Calculated properties

Compound; Symmetry; Theory; Theoretical maximum bandgap in the neighbourhood of the Fermi energy [eV]; Theoretical E_gap (HOMO-LUMO) [eV]
tetragonal F2K4Se2Sr; P4/mmm, tetragonal; B3LYP; 2.393; 2.393